Calculated properties

| Formula | Case | Theory | Remark | ε(+1/-1) − E_VBM, Al0.25Ga0.75N [eV] |
|---|---|---|---|---|
| Si_Ga near the Si3N4/Al0.25Ga0.75N polar-face interfaces | 1.5 Å deep in Al0.25Ga0.75N from interface 2, the N-polar (000-1) face of Al0.25Ga0.75N in contact with Si3N4, 4-fold N coordinated | TASK | one site in one model; one charge is only metastable; the same calculation in HSE06 missed its lab check | 3.96 |
| interstitial H near the interface of SiO2 on the polar faces of Al0.25Ga0.75N | 2.4 Å into the amorphous SiO2 from interface 1, the metal face, (0001), of Al0.25Ga0.75N against SiO2, bonded to 1 O at charge +1, bonded to 1 Al + 1 Si at charge -1 | TASK | one site in one model; its depth differs with its charge; the same calculation in HSE06 missed its lab check | 2.10 |